[hybrid DFT (HSE06)] Mg5S4Te (I-4): mean electron mass = 0.24 m_e
[DFT (r2SCAN)] CsBaHgBi (F-43m), on the lattice of RbBaHgBi: mean electron mass = 0.18 m_e
[DFT (r2SCAN)] Lu3CuO6 (P-1), +3% uniaxial strain along [010], other dimensions held: mean electron mass = 1.69 m_e
[hybrid DFT (HSE06)] ilmenite-type ZnSnO3 (R-3), -1% uniaxial strain along [0001]: mean electron mass = 0.24 m_e
[r2SCAN+D3(BJ)] S (elemental sulfur) (Cmme): mean electron mass = 0.26 m_e
[DFT (r2SCAN)] Bi3AlO6 (R3), at 9 GPa: mean electron mass = 1.04 m_e
[rev-vdW-DF2] molybdic oxide-II, +4.5% shear strain between [100] and [010] (remark: doubtful: two programs disagree under rev-vdW-DF2): mean electron mass = 1.00 m_e
[SCAN] HgAl4As4Se (R3m): mean electron mass = 0.12 m_e
[HSE06+D3] C20H16 (P-1): mean electron mass = 4.56 m_e
[DFT (PBEsol)] BaSiP2O8 (C2/m), -2.4% biaxial strain in the (001) plane: mean electron mass = 0.52 m_e
[DFT (r2SCAN)] ordered In0.4Ga0.6P (Cm), -1.2% uniaxial strain along [010]: mean electron mass = 0.11 m_e
[rev-vdW-DF2] CH2N4 (P1): mean electron mass = 2.08 m_e